Computed values

Task: estimate the r2SCAN meta-GGA result for WNi6Rh [I4/mmm, No. 139].
Answer: net magnetic moment 0.28 μB per atom

Task: estimate the r2SCAN meta-GGA result for Y2MgRh4Si3 [P-4m2, No. 115].
Answer: interband ε2 (3 eV) 9.5 and interband ε2 (5 eV) 6.1

Task: estimate the r²SCAN+U result for Ra2GdMoO6 [I4/mmm].
Answer: energy above hull 0.0 meV/atom, density 8.50 g/cm³ and formation energy with spin-orbit coupling -2.979 eV/atom

Q: What does r²SCAN+rVV10 give for Cs2Rb2CdAs2 [R-3m, No. 166]?
A: The hole mass (in the ab plane) is 1.8 m_e and the hole mass (along c) is 1.2 m_e.